With GGA-PBEsol, we obtain for SrCuBi in P4/nmm a VRH shear modulus G of 23.40 GPa, a modulus of elasticity (Hill average) of 59.54 GPa, a stiffness matrix element C11 of 78.98 GPa, a stiffness matrix element C12 of 24.48 GPa, a stiffness matrix element C13 of 28.70 GPa and a stiffness matrix element C33 of 70.62 GPa.

Calculations on In2TlRbCl4 in P2/m with GGA-PBEsol yield a VRH shear modulus G of 6.94 GPa, a modulus of elasticity (Hill average) of 18.83 GPa, a VRH Poisson's ratio of 0.356, a longitudinal sound velocity v_l (polycrystalline) of 2.698 km/s and a v_t (polycrystal) of 1.274 km/s.

With MACE-MPA-0 (machine-learned potential), we obtain for Al4Pt2W in R-3m a VRH shear modulus G of 84.27 GPa, a modulus of elasticity (Hill average) of 219.4 GPa, a stiffness matrix element C11 of 303.9 GPa, a stiffness matrix element C12 of 140.3 GPa, a stiffness matrix element C13 of 122.8 GPa and a stiffness matrix element C33 of 283.7 GPa.

Calculations on AlSe2 in P1 (on the lattice of GaSe2) with GGA-PBEsol (remark: doubtful: this method may have relaxed the cell to another structure than the given one) yield a VRH shear modulus G of 18.53 GPa and a modulus of elasticity (Hill average) of 45.00 GPa.

Calculations on Al4Ga2ZnLa in P4/mmm with GGA-PBEsol yield a VRH shear modulus G of 47.72 GPa, a modulus of elasticity (Hill average) of 118.9 GPa, a stiffness matrix element C11 of 122.1 GPa, a stiffness matrix element C12 of 45.61 GPa, a stiffness matrix element C13 of 55.05 GPa and a stiffness matrix element C33 of 153.6 GPa.

With PET-MAD-S 1.6 (machine-learned potential), we obtain for HgRbK3P2 in R3m a VRH shear modulus G of 6.79 GPa, a modulus of elasticity (Hill average) of 18.06 GPa, a stiffness matrix element C11 of 28.33 GPa, a stiffness matrix element C12 of 12.48 GPa, a stiffness matrix element C13 of 10.39 GPa and a stiffness matrix element C33 of 37.46 GPa.

Calculations on AuNaKFrTe2 in P3m1 with PET-MAD-S 1.6 (machine-learned potential) yield a VRH shear modulus G of 11.56 GPa, a modulus of elasticity (Hill average) of 29.43 GPa, a stiffness matrix element C11 of 50.10 GPa, a stiffness matrix element C12 of 23.07 GPa, a stiffness matrix element C13 of 10.71 GPa and a stiffness matrix element C33 of 24.11 GPa.

Calculations on Cu2AgPt2 in I4mm with EAM (force field) yield a VRH shear modulus G of 49.22 GPa, a modulus of elasticity (Hill average) of 133.5 GPa, a stiffness matrix element C11 of 239.7 GPa, a stiffness matrix element C12 of 111.1 GPa, a stiffness matrix element C13 of 134.4 GPa and a stiffness matrix element C33 of 168.6 GPa.

With SevenNet-0 (machine-learned potential), we obtain for CoTaTi2 in Ama2 a VRH shear modulus G of 30.79 GPa, a modulus of elasticity (Hill average) of 87.12 GPa, a VRH Poisson's ratio of 0.415, a longitudinal sound velocity v_l (polycrystalline) of 4.803 km/s, a v_t (polycrystal) of 1.832 km/s and a Θ_D (elastic) of 249.8 K.

With MACE-MPA-0 (machine-learned potential), we obtain for Nb3Co2NiSi3 in P3m1 a VRH shear modulus G of 54.72 GPa, a modulus of elasticity (Hill average) of 146.8 GPa, a stiffness matrix element C11 of 216.7 GPa, a stiffness matrix element C12 of 112.5 GPa, a stiffness matrix element C13 of 124.8 GPa and a stiffness matrix element C33 of 235.1 GPa.

Calculations on PtCo6Rh in P-6m2 with GGA-PBEsol yield a VRH shear modulus G of 107.2 GPa, a modulus of elasticity (Hill average) of 280.6 GPa, a stiffness matrix element C11 of 379.4 GPa, a stiffness matrix element C12 of 196.4 GPa, a stiffness matrix element C13 of 147.6 GPa and a stiffness matrix element C33 of 460.0 GPa.

Calculations on Y3CaLi2S6 in C2/m with PET-OMat-S (machine-learned potential) yield a VRH shear modulus G of 36.70 GPa, a modulus of elasticity (Hill average) of 90.60 GPa, a VRH Poisson's ratio of 0.234, a longitudinal sound velocity v_l (polycrystalline) of 5.597 km/s, a v_t (polycrystal) of 3.297 km/s and a Θ_D (elastic) of 394.1 K.

With r²SCAN, we obtain for monoclinic CaC2-II (with the lattice vectors of EuC2) a VRH shear modulus G of 11.43 GPa, a modulus of elasticity (Hill average) of 31.50 GPa, a VRH Poisson's ratio of 0.378, a longitudinal sound velocity v_l (polycrystalline) of 5.276 km/s and a v_t (polycrystal) of 2.337 km/s.

With SevenNet-l3i5 (machine-learned potential), we obtain for Ni3Nb in R-3m a VRH shear modulus G of 43.41 GPa, a modulus of elasticity (Hill average) of 121.9 GPa, a relative energy E_rel (reference: I4/mmm structure) of 44.10 meV atom⁻¹, a VRH Poisson's ratio of 0.404, a longitudinal sound velocity v_l (polycrystalline) of 5.465 km/s and a v_t (polycrystal) of 2.194 km/s.

Calculations on Mo3ReO12 in Im-3m with PET-OMat-S (machine-learned potential) yield a VRH shear modulus G of 133.8 GPa, a modulus of elasticity (Hill average) of 328.7 GPa, a stiffness matrix element C11 of 519.0 GPa, a stiffness matrix element C12 of 42.80 GPa, a stiffness matrix element C44 of 89.15 GPa and a VRH Poisson's ratio of 0.228.

With MACE-MPA-0 (machine-learned potential), we obtain for SnAg2BeSe4 in I-4 a VRH shear modulus G of 16.36 GPa, a modulus of elasticity (Hill average) of 44.05 GPa, a stiffness matrix element C11 of 62.79 GPa, a stiffness matrix element C12 of 42.12 GPa, a stiffness matrix element C13 of 40.44 GPa and a stiffness matrix element C33 of 58.88 GPa.

Calculations on Ni5InP in P4/mmm with SevenNet-l3i5 (machine-learned potential) yield a VRH shear modulus G of 54.13 GPa, a modulus of elasticity (Hill average) of 146.6 GPa, a stiffness matrix element C11 of 228.2 GPa, a stiffness matrix element C12 of 140.9 GPa, a stiffness matrix element C13 of 132.7 GPa and a stiffness matrix element C33 of 234.0 GPa.

Calculations on AlZnTi in P63/mmc with HSE yield a VRH shear modulus G of 90.02 GPa, a modulus of elasticity (Hill average) of 215.0 GPa, a stiffness matrix element C11 of 237.8 GPa, a stiffness matrix element C12 of 72.76 GPa, a stiffness matrix element C13 of 50.91 GPa and a stiffness matrix element C33 of 231.9 GPa.

Calculations on ordered PbS0.25Se0.25Te0.5 in Imma (Imma ordering, 62% unlike pairs) with GFN1-xTB (tight binding) yield a VRH shear modulus G of 47.06 GPa, a modulus of elasticity (Hill average) of 121.5 GPa, a highest Γ-point phonon frequency of the simulation cell of 220.3 cm⁻¹, a relative energy E_rel (reference: Cmmm ordering) of -19.15 meV atom⁻¹, a VRH Poisson's ratio of 0.291 and a longitudinal sound velocity v_l (polycrystalline) of 4.209 km/s.

Calculations on LiNbOsSn in F-43m with PET-OMAD-S (machine-learned potential) yield a VRH shear modulus G of 63.29 GPa, a modulus of elasticity (Hill average) of 168.6 GPa, a stiffness matrix element C11 of 218.9 GPa, a stiffness matrix element C12 of 141.3 GPa, a stiffness matrix element C44 of 87.84 GPa and a VRH Poisson's ratio of 0.332.

Calculations on SnZrCu4Te6 in Cm with MACE-MPA-0 (machine-learned potential) yield a VRH shear modulus G of 8.39 GPa, a modulus of elasticity (Hill average) of 23.59 GPa, a VRH Poisson's ratio of 0.406, a longitudinal sound velocity v_l (polycrystalline) of 3.026 km/s, a v_t (polycrystal) of 1.206 km/s and a Θ_D (elastic) of 131.7 K.

With GGA-PBEsol, we obtain for CdBe3S4 in P-43m (with the lattice vectors of Be3ZnS4) a VRH shear modulus G of 39.36 GPa, a modulus of elasticity (Hill average) of 105.9 GPa, a stiffness matrix element C11 of 154.4 GPa, a stiffness matrix element C12 of 94.41 GPa and a stiffness matrix element C44 of 47.21 GPa.

Experiment gives PbTe (Fm-3m) a shear modulus of 22 GPa (cubic, polycrystal, 293 K, isotropic average from single-crystal data), a Young's modulus of 56 GPa (cubic, polycrystal, 293 K), a Poisson's ratio of 0.26, a longitudinal speed of sound of 2910 m/s (rock-salt, ultrasonic) and a transverse speed of sound of 1.61 km/s (rock-salt, ultrasonic). Calculations on altaite (PbTe) with GGA-PBEsol yield a VRH shear modulus G of 27.27 GPa, a modulus of elasticity (Hill average) of 68.04 GPa, a relative energy E_rel vs. the NiAs-type polymorph of -41.05 meV atom⁻¹, a VRH Poisson's ratio of 0.247, a longitudinal sound velocity v_l (polycrystalline) of 3.127 km/s and a v_t (polycrystal) of 1.811 km/s.

With MACE-MPA-0 (machine-learned potential), we obtain for AlNi2Ca2 in Immm a VRH shear modulus G of 31.25 GPa, a modulus of elasticity (Hill average) of 76.20 GPa, a VRH Poisson's ratio of 0.219, a longitudinal sound velocity v_l (polycrystalline) of 4.836 km/s, a v_t (polycrystal) of 2.900 km/s and a Θ_D (elastic) of 351.5 K.